Computed values

orthorhombic Ag<sub>7</sub>Au (space group Pmm2) / PBE (remark: doubtful: it includes the strain energy of another functional's geometry) / heat of formation 0.0 eV/atom
stannite Cu<sub>2</sub>HgSiTe<sub>4</sub> (space group I-42m) / r²SCAN+D3(BJ) (remark: doubtful: it includes the strain energy of another functional's geometry) / heat of formation -0.1 eV/atom
monoclinic AlB<sub>7</sub>N<sub>8</sub> (space group Cm) / PET-MAD-S 1.6+D3(BJ) (machine-learned potential) / heat of formation -1.3 eV/atom
monoclinic BiLiO<sub>6</sub>Zr<sub>2</sub> (space group C2/m) / PBEsol / heat of formation -2.6 eV/atom
HfZrPtSe6 (space group P3m1) / PBE (remark: doubtful: it includes the strain energy of another functional's geometry) / heat of formation -1.0 eV/atom
rhombohedral BiGaSe<sub>2</sub>Te (space group R3m) / PBEsol+D3(BJ) (remark: doubtful: it includes the strain energy of another functional's geometry) / heat of formation -0.3 eV/atom
trigonal CHf<sub>6</sub>N<sub>5</sub> (space group P-3m1) / PBEsol (remark: doubtful: it includes the strain energy of another functional's geometry) / heat of formation -1.8 eV/atom
rhombohedral Cd<sub>3</sub>In<sub>2</sub>O<sub>6</sub> (space group R3m) / PBEsol / heat of formation -1.3 eV/atom
PtMoS4 (space group P2/m) / PBE (remark: doubtful: it includes the strain energy of another functional's geometry) / heat of formation -0.3 eV/atom
HfZrSi2S8 (space group I-4m2) / r2SCAN (remark: doubtful: it includes the strain energy of another functional's geometry) / heat of formation -1.2 eV/atom
monoclinic AlGa<sub>4</sub>InSb<sub>6</sub> (space group Cm) / PET-OMAD-S (machine-learned potential) / heat of formation -0.1 eV/atom
orthorhombic MoRu<sub>11</sub> (space group Pmm2) / SevenNet-0 (machine-learned potential) / heat of formation 0.0 eV/atom
Fe3Si (space group Fm-3m) / PBE / heat of formation -0.3 eV/atom [experiment: formation enthalpy -93.8 kJ/mol (298 K)]
trigonal AgAu<sub>6</sub>Sn<sub>5</sub> (space group P3m1) / PBEsol / heat of formation 0.0 eV/atom
cubic Mo<sub>3</sub>Nb (space group Pm-3m) / TPSS / heat of formation 0.5 eV/atom
PbTiTe3 (space group Amm2) / LDA / heat of formation -0.3 eV/atom
orthorhombic ordered MoGe<sub>0.5</sub>Si<sub>1.5</sub> (space group Aem2) / PBE / heat of formation -0.4 eV/atom
orthorhombic I<sub>2</sub>K<sub>2</sub>P<sub>2</sub>Zn<sub>3</sub> (space group Ima2) / PET-OMAD-S (machine-learned potential) (remark: doubtful) / heat of formation -0.6 eV/atom
LiBeP (space group P4/nmm) / PBE / heat of formation -0.6 eV/atom
rhombohedral PtS<sub>8</sub>Ti<sub>3</sub> (space group R-3m) / RPBE (remark: doubtful: it includes the strain energy of another functional's geometry) / heat of formation -0.9 eV/atom
orthorhombic ordered SrZr<sub>0.5</sub>Ti<sub>0.5</sub>O<sub>3</sub> (space group Pmm2) / r²SCAN+rVV10 (remark: doubtful: it includes the strain energy of another functional's geometry) / heat of formation -3.6 eV/atom
monoclinic Se<sub>4</sub>SnV (space group P2/m) / LDA (remark: doubtful: it includes the strain energy of another functional's geometry) / heat of formation -0.5 eV/atom
MnP-type PdGe (space group Pnma) / PBE / heat of formation -0.4 eV/atom
HfZr2NbSi4 (space group Pmmm) / PET-MAD-S 1.6 (machine-learned potential) / heat of formation -0.5 eV/atom
rhombohedral ordered AlP<sub>0.5</sub>As<sub>0.5</sub> (space group R3m) / PBE / heat of formation -0.6 eV/atom
monoclinic Ge<sub>3</sub>Si<sub>2</sub>Sn (space group Cm) / PBEsol / heat of formation 0.1 eV/atom
trigonal Al<sub>3</sub>AsPSb (space group P3m1) / PBEsol / heat of formation -0.3 eV/atom
Pb3Nb2O8 (space group C2) / PBE (remark: doubtful: it includes the strain energy of another functional's geometry) / heat of formation -2.0 eV/atom
trigonal lithium tetraiodoindate (space group P-3m1) / LDA / heat of formation -1.1 eV/atom
orthorhombic AuO<sub>6</sub>SbSn<sub>2</sub> (space group Pmm2) / PBE / heat of formation -1.0 eV/atom
cubic Hf<sub>4</sub>IrNi (space group F-43m) / PBE / heat of formation -0.6 eV/atom
rhombohedral CHfN<sub>4</sub>Zr<sub>4</sub> (space group R3m) / PBE / heat of formation -1.6 eV/atom